interstitial H in amorphous InGaZnO4, mean over sites, Fermi level at the conduction band minimum, against ½H2 by HSE06 hybrid DFT (remark: a learned potential made the glass; not checked against measurements; some of its traps are shallow in r2SCAN, and may ionise in a larger cell) → E_f (q = -1) 0.70 eV
interstitial O in amorphous In-Zn oxide (In:Zn = 1:3), at a site where it rests at charge 0 as a peroxide ion, with O bonded to Zn at 1.94 Å, In at 2.17 Å, and O bonded to Zn at 1.98 Å, In at 2.24 Å, In at 2.63 Å, Fermi level at the conduction band minimum, against ½O2 by HISS (remark: a learned potential made the glass; not checked against measurements, and a related check on crystals missed; a single hole may be bound too weakly; one site in one model) → E_f (q = -1) 0.26 eV